First-principles data

Crystal  Case  Functional  Remark  Segregation energy at the most stable site, relative to an interstitial site in bulk WSi2 (negative = favourable) [eV]
interstitial B solute at the symmetric tilt grain boundary of C11b WSi2 with boundary plane (114) and tilt axis [1-10]  one impurity atom per 0.82 nm²  RPBE  not checked against measurements  -2.06
interstitial F at the coincidence interface of tetragonal WSi2(110) with Si-terminated 3C-SiC(111)  one solute atom per 0.71 nm², matched at 4:9 surface cells, rotated by 0.2°, SiC strained by -1.7% and -2.5%  r²SCAN  not checked against measurements; an idealized interface, with no sites tried inside the SiC  -5.00
interstitial F at the coincidence interface of tetragonal WSi2(110) with N-terminated TiN(111)  one solute atom per 0.71 nm², matched at 4:9 surface cells, rotated by 0.2°, TiN strained by 1.2% and 0.4%  RPBE  not checked against measurements; an idealized interface, with no sites tried inside the TiN  -5.55